At the vdW-DF level, rutile VO2 (P42/mnm) shows a DOS within ~0.2 eV of EF of 0.503 states/eV per atom, a spin polarization near the Fermi level of 99.00 % and a largest local magnetic moment (spin contribution) of 1.022 Bohr magnetons.